Formula  Space group  Case  Theory  Remark  Three-axis average of the transverse orbital MR at a field-mean free path product of 100 T nm [%]  Three-axis average of the transverse orbital MR at a field-mean free path product of 1000 T nm [%]  Orbital Δρ<sub>∥</sub>/ρ<sub>0</sub> averaged over three axes at Bℓ = 100 T·nm [%]  Orbital Δρ<sub>∥</sub>/ρ<sub>0</sub> averaged over three axes at Bℓ = 1000 T·nm [%]
Ta<sub>4</sub>AlC<sub>3</sub> MAX phase  -  r2SCAN structure  r2SCAN + Boltzmann transport with a constant mean free path  not checked against measurements  2.3  50  1.1  17
LaRuSi<sub>2</sub>  P2<sub>1</sub>/m, monoclinic  r2SCAN structure, axes b < a < c  r2SCAN + Boltzmann transport with a constant mean free path  not checked against measurements  1.2  32  0.61  14
RbAu<sub>3</sub>Ga<sub>2</sub>  Pnma, orthorhombic  r2SCAN structure, axes b < c < a  r2SCAN with spin–orbit coupling + Boltzmann transport with a constant mean free path  not checked against measurements  2.8  72  1.4  19
α-zirconium  P6<sub>3</sub>/mmc, hexagonal  r2SCAN structure  r2SCAN with spin–orbit coupling + Boltzmann transport with a constant mean free path  not checked against measurements  1.1  30  0.21  5.4
YRhIn  P-62m, hexagonal  r2SCAN structure  r2SCAN with spin–orbit coupling + Boltzmann transport with a constant mean free path  not checked against measurements  3.1  55  1.8  29
Mo3B2  P4/mbm  r2SCAN structure  LAK + Boltzmann transport with a constant mean free path  not checked against measurements  1.8  35  0.77  13
B2 nickel beryllide  -  r2SCAN structure  HSE06 + Boltzmann transport with a constant mean free path  not checked against measurements; the lattice has imaginary phonons at 295 K in one or more functionals  0.72  24  0.076  2.0
Ba2Bi  I4/mmm  r2SCAN structure  r2SCAN with spin–orbit coupling + Boltzmann transport with a constant mean free path  not checked against measurements; without dispersion, so weakly bound layers or chains may lie too far apart  5.2  120  3.0  33
NbAu2  P6/mmm  r2SCAN structure  PBEsol + Boltzmann transport with a constant mean free path  not checked against measurements; the lattice has imaginary phonons at 295 K in one or more functionals  0.78  32  0.14  2.6
SrHg<sub>3</sub>  P6<sub>3</sub>/mmc, hexagonal  r2SCAN structure  LAK + Boltzmann transport with a constant mean free path  not checked against measurements  5.3  87  3.1  40
LiBaGe2  Pnma  r2SCAN structure, axes b < a < c  r2SCAN with spin–orbit coupling + Boltzmann transport with a constant mean free path  not checked against measurements  3.0  78  0.39  4.9
Y3Ge5  Fdd2  r2SCAN structure, axes a < c < b  r2SCAN with spin–orbit coupling + Boltzmann transport with a constant mean free path  not checked against measurements  3.5  75  1.2  16